First-principles data

formula, symmetry, system, method, result
rhombohedral aluminum carbide, -, "(0001) biaxial strain, ε = -1.5%", PBE, elastic strain energy 7.179 meV per atom; average in-plane stress (tensile positive) -6.765 GPa
CdHgAsBr, R3m, -2.4% uniaxial strain along [0001], r2SCAN, elastic strain energy 2.644 meV per atom; tension-positive uniaxial stress -1.114 GPa
In2Ga3Al3N8, "Cm, No. 8", +1.5% strain applied along the [001] axis, PBE, elastic strain energy 2.045 meV per atom; tension-positive uniaxial stress 3.648 GPa
SnZrGe2Si2N8, "Pm, No. 6", "(010) biaxial strain, ε = +3%", PET-OMAD-S (machine-learned potential), elastic strain energy 23.36 meV per atom; average in-plane stress (tensile positive) 9.460 GPa
CrMoN2, P3m1, +2.25% shear strain between [11-20] and [0001], SevenNet-0 (machine-learned potential), elastic strain energy -4.413 meV per atom; τ 0.972 GPa
AlSb (aluminum antimonide), "F-43m, No. 216", "(001) biaxial strain, ε = +1.6%", TPSS, elastic strain energy 3.684 meV per atom; average in-plane stress (tensile positive) 1.232 GPa
delafossite silver aluminate, "R-3m, No. 166", "uniaxial ε_[0001] = -3.6%, ε_⊥ = 0", PBEsol, elastic strain energy 24.71 meV per atom; tension-positive uniaxial stress -20.54 GPa
TiTa3Co8, P-4m2, -2% biaxial strain in the (001) plane, PET-OMat-S (machine-learned potential), elastic strain energy 11.47 meV per atom; average in-plane stress (tensile positive) -7.529 GPa